Computed values

optB88-vdW//rev-vdW-DF2 predicts that the reaction Mo(CH3C(O)CC(CH3)O)(acac)2* → Mo(acac)2* + CH3C(O)CC(CH3)O* on Mo(110) (acac: acetylacetonate) (remark: the same calculation in rev-vdW-DF2 missed its lab check) has an activation barrier from the adsorbed reactant of 0.66 eV.
rev-vdW-DF2 predicts that the Ru(CH₂CHCH₂)(CH₂CCH₂)* fragmentation step giving Ru(CH₂CHCH₂)* + CH₂CCH₂* on an Ru(0001) slab (remark: this method missed its lab check) has an activation barrier from the adsorbed reactant of 0.44 eV.